First-principles data

Calculations on Ga5N6Sc (Pmm2) with r2SCAN yield a CBM effective mass of 0.23 m₀.

With HSE06, we obtain for BrISn (Pnma) (on the lattice of SnClI) (remark: doubtful) a CBM effective mass of 0.31 m₀.